When Pd2CuPb in Pmmn is calculated with PBEsol, the formation energy is -0.2 eV atom⁻¹.
We ran rSCAN on TiCrAlC in P-3m1 (remark: doubtful: it includes the strain energy of another functional's geometry) and found that its formation energy is -0.4 eV atom⁻¹.